First-principles data

Q: What does r2SCAN molecular dynamics give for one impact of a neutral 50 eV Ar atom on bare Si(100) p(2x2) slab with tilted dimers (incident along the normal, aimed at a point 0.1 Å from the middle of the widest gap between the top atoms, on a line that passes 2.00 Å from Si 1.4 Å below the top and 0.10 Å from Si 2.7 Å below the top, slab at 0 K) (remark: one trajectory, not a mean)?
A: The minimum over time of the distance from the projectile to the nearest Si atom is 1.37 Å and the maximum E_recoil over all Si atoms of the slab is 36.97 eV.